- TaAgCo2 (P4/mmm), fixed TaRuCo2 cell: DFT-PBEsol ρ0λ within the basal plane 33.07 10⁻¹⁶ Ω m², ρ0 × λ (∥ c) 28.71 10⁻¹⁶ Ω m²
- AuCuIn2O4 (C2/m), uniaxial strain ε = -0.8% along [100]: DFT-PBEsol V/N 14 A^3/atom
- ScGa2AlO6 (R3): MACE-MPA-0+D3(BJ) (machine-learned potential) isotropic shear modulus μ (Hill approximation) 90.01 GPa, E_VRH 235.1 GPa, elastic modulus C11 351.7 GPa, elastic modulus C12 163.9 GPa, elastic modulus C13 123.3 GPa, elastic modulus C33 306.5 GPa
- V3Mo2N5 (R-3m): DFT-PBEsol V/N 9 A^3/atom